Calculated properties

[ωB97M-V//ωB97X-D3(BJ)] gas-phase reaction RuO4 + Si(OH)(CH3)(OSiH3)2 → RuO3(OSi(CH3)(OSiH3)2)(OH), second reactant: a molecular model of a silanol beside a methyl; surface modeled: a low-k organosilicate (remark: not checked against measurements): activation enthalpy at 298 K relative to the separated reactants on the singlet surface = 117.1 kJ/mol
[r2SCAN-D4//PBE0-D3(BJ)] gas-phase reaction Ge(OEt)4 + NH3 → Ge(NH2)(OEt)3 + EtOH (remark: not checked against measurements; the barrier from the reactants' complex may be much higher): apparent enthalpy barrier of the single step at 298 K, relative to infinitely separated reactants = 58.5 kJ/mol
[PBE0-D3(BJ)//ωB97X-D3(BJ)] formation of IrHCl₂(CO)₃ from IrCl(CO)₃ and HCl by gas-phase oxidative addition (remark: the same calculation in ωB97M-V missed its lab check on activation energies): activation enthalpy at 298 K relative to the separated reactants on the singlet surface = 74.8 kJ/mol
[r2SCAN-D4//ωB97X-D3(BJ)] VOCl₃ + SiH₄ → V(SiH₃)(OH)Cl₃ (addition, gas phase) (remark: not checked against measurements): activation enthalpy at 298 K relative to the separated reactants on the singlet surface = 162.0 kJ/mol
[r2SCAN-D4//ωB97X-D3(BJ)] WO₂Cl₂ + Si₂H₆ → W(SiH₃O)₂Cl₂ (addition, gas phase) (remark: not checked against measurements; spin-contaminated; strong spin-orbit coupling is left out): activation enthalpy at 298 K relative to the separated reactants on the singlet surface = 177.8 kJ/mol
[PBE0-D3(BJ)] gas-phase reaction ZrCp2(OiPr)2 → ZrCp2(OH)(OiPr) + propene (remark: not checked against measurements): enthalpy of activation, ΔH‡, at T = 298 K for one step = 256.4 kJ/mol, Δ‡S (one step, 298 K, 1 bar) = 10 J/(mol K)
[ωB97M(2)//PBE0-D3(BJ)] gas-phase reaction AsMe3 + H2O → AsMe2(OH) + CH4 (remark: not checked against measurements; the barrier from the reactants' complex may be much higher): apparent enthalpy barrier of the single step at 298 K, relative to infinitely separated reactants = 257.6 kJ/mol
[ωB97M-V//PBE0-D3(BJ)] the gas-phase reaction SiMe3(NMe2) → SiHMe3 + MeN=CH2 (remark: not checked against measurements): enthalpy of activation, ΔH‡, at T = 298 K for one step = 338.9 kJ/mol, activation Gibbs energy ΔG‡ at 298 K and 1 bar for a single step = 342 kJ/mol, activation Gibbs energy ΔG‡ at 500 K and 1 bar for a single step = 343 kJ/mol, activation Gibbs energy ΔG‡ at 700 K and 1 bar for a single step = 345 kJ/mol
[ωB97M-V//PBE0-D3(BJ)] the gas-phase reaction BaCp2 + H2O → BaCp(OH) + CpH (remark: not checked against measurements; the saddle lies below the separated products; the barrier from the reactants' complex may be much higher): apparent enthalpy barrier of the single step at 298 K, relative to infinitely separated reactants = 24.8 kJ/mol, Δ‡G (one step, 298 K, 1 bar, from separated reactants) = 68 kJ/mol, Δ‡G (one step, 500 K, 1 bar, from separated reactants) = 99 kJ/mol, Δ‡G (one step, 700 K, 1 bar, from separated reactants) = 129 kJ/mol
[ωB97M-V//PBE0-D3(BJ)] gas-phase reaction AlH2(NEtMe) → AlH3 + MeN=CHMe (remark: not checked against measurements; the saddle lies below the separated products): enthalpy of activation, ΔH‡, at T = 298 K for one step = 140.9 kJ/mol, activation Gibbs energy ΔG‡ at 298 K and 1 bar for a single step = 144 kJ/mol, activation Gibbs energy ΔG‡ at 500 K and 1 bar for a single step = 145 kJ/mol, activation Gibbs energy ΔG‡ at 700 K and 1 bar for a single step = 147 kJ/mol
[CCSD(T)//PBE0-D3(BJ)] gas-phase reaction GeEt4 + H2O → GeEt3(OH) + C2H6 (remark: not checked against measurements; the barrier from the reactants' complex may be much higher): apparent enthalpy barrier of the single step at 298 K, relative to infinitely separated reactants = 218.7 kJ/mol
[PBE0-D3(BJ)//ωB97X-D3(BJ)] reaction TiBr₄(g) + Si₂Cl₆(g) → Ti(SiCl₃)Br₃(g) + SiBrCl₃(g) (remark: not checked against measurements): activation enthalpy at 298 K relative to the separated reactants on the singlet surface = 207.3 kJ/mol